Calculated properties

When a surface Al atom (bonded to 5 O, and to N of the adsorbate; 1.2 Å below the adsorbate-free surface's top heavy atom) beside the adsorbed product of the step OH* + aniline → NHPh* + H2O on hydroxylated alpha-phase Al2O3 (0001) with 15.3 × 10¹⁴ bridging OH groups per cm² (surface coverage 0.73 nm⁻²) is calculated with r2SCAN on r2SCAN+rVV10 geometries (remark: the product may have lower forms), the initial-state Bader charge of Al (no core hole) is 2.51 e and the Bader atomic charge q(Al) in the core-hole final state, hole charge counted is 2.93 e.
We ran r²SCAN on a defect pair of the nitrogen self-interstitial and the nitrogen self-interstitial in wurtzite aluminum nitride (space group P63mc) (q = -2) and found that its Al Bader charge (one atom, 2.7 Å from the defect center) is 2.41 e, its N Bader charge (one atom, 2.8 Å from the defect center) is -1.65 e, its average Bader charge of 2 Al atoms 2.9 Å from the defect center is 2.42 e, its N Bader charge (one atom, 3.1 Å from the defect center) is -2.35 e, its Al Bader charge (one atom, 3.2 Å from the defect center) is 2.42 e and its average Bader charge of 2 N atoms 3.8 Å from the defect center is -2.39 e.